Within DFT (r2SCAN), monoclinic Na3SnSi3O9F (C2/m) is found to have a hole effective mass mh* at 9° from the (001) normal of 5.5 m₀, a hole mass along the b-axis of 6.1 m₀ and a hole effective mass mh* at 9° from [100] of 12 m₀.

Within DFT (r2SCAN), YIrAl11 (C2/m) is found to have a n(Y 4d) per atom summed over filled states of 2.2, an occupied Y 4d band centre relative to EF of -2.67 eV, a n(Ir 5d) per atom summed over filled states of 8.2, an occupied Ir 5d band centre relative to EF of -4.00 eV, a n(Al 3p) per atom summed over filled states of 2.1 and an occupied Al 3p band centre relative to EF of -4.54 eV.